{"compound": "V7Mo2", "space_group": "C2/m", "system": "at 2 GPa", "method": "PET-OMat-S (machine-learned potential)", "cell volume per atom [Å3/atom]": 13.8}
{"compound": "orthorhombic BiFe2LaO6", "space_group": "No. 31", "method": "MACE-MPA-0 (machine-learned potential)", "isotropic shear modulus μ (Hill approximation) [GPa]": 62.92, "E_VRH [GPa]": 165.9, "highest Γ-point phonon frequency of the simulation cell [cm-1]": 520.3, "VRH Poisson's ratio": 0.318, "longitudinal acoustic velocity (polycrystalline average) [km/s]": 5.672, "transverse wave speed cT in a polycrystalline solid [km/s]": 2.928}
{"compound": "BaPdO3", "space_group": "P63/mmc", "method": "PET-OMat-S (machine-learned potential)", "remark": "without LO-TO splitting", "maximum zone-center phonon frequency (no LO-TO splitting) [cm-1]": 569}
{"compound": "Ta7Mo", "space_group": "R-3m", "method": "EAM (force field)", "C44 [GPa]": 66.47, "VRH Poisson's ratio": 0.336, "longitudinal acoustic velocity (polycrystalline average) [km/s]": 4.312, "transverse wave speed cT in a polycrystalline solid [km/s]": 2.142, "ΘD (elastic) [K]": 274.8}